{"formula": "Ti2CN", "sg": "R-3m", "case": "(10-10) surface plane, 5.2 Å slab", "xc": "PBEsol", "work function Φ [eV]": 4.0}
{"formula": "Nb2Cr2CN", "sg": "P4mm", "case": "(110) surface, 8.6 Å film", "xc": "WC", "work function Φ [eV]": 4.0}
{"formula": "WC-type vanadium nitride", "sg": "P-6m2", "case": "(11-20) surface plane, 9.5 Å slab", "xc": "revPBE", "work function Φ [eV]": 4.0, "expt.": "VN (Fm-3m): work function 2.75 eV (thermionic emission)"}
{"formula": "MnFe6", "sg": "C2/m", "case": "(100) surface plane, 4.4 Å slab", "xc": "r2SCAN", "work function Φ [eV]": 4.2}
{"formula": "tungsten carbide", "sg": "Cmcm", "case": "(001) surface plane, 5.9 Å slab", "xc": "PBE", "work function Φ [eV]": 4.3, "expt.": "WC (P-6m2): work function 3.6 eV (Richardson constant 2.7 A/cm2K2)"}
{"formula": "NiZn", "case": "thin (110)-oriented layer, ~8 Å thick, outermost Zn replaced by Pt", "xc": "PBE", "work function Φ [eV]": 5.4}
{"formula": "beta-tin", "sg": "I4_1/amd", "case": "(100) surface plane, 14.8 Å slab", "xc": "revPBE", "work function Φ [eV]": 4.0, "expt.": "work function 4.4 eV ((100) face)"}
{"formula": "HfSeTe", "sg": "P3m1", "case": "2D form, 4-layer slab", "xc": "PBE+D3(BJ)", "remark": "doubtful", "work function Φ [eV]": 4.9}
{"formula": "manganese phosphorus triselenide", "sg": "R-3", "case": "2D form, 1-layer", "xc": "rev-vdW-DF2", "remark": "not the ground state", "work function Φ [eV]": 5.0}
{"formula": "L10 PtMn", "case": "(101) surface plane, 8.9 Å slab", "xc": "PBEsol", "remark": "not the ground state", "work function Φ [eV]": 4.8}
{"formula": "face-centered cubic nickel", "case": "(111) surface plane, 10.0 Å slab", "xc": "PBEsol", "work function Φ [eV]": 5.2, "expt.": "work function 5.24 eV (single crystal, (111) face, recommended from several methods)"}
{"formula": "Sn2Sb2SeTe4", "sg": "Cm", "case": "(010) surface plane, 9.1 Å slab", "xc": "PBE", "work function Φ [eV]": 4.5}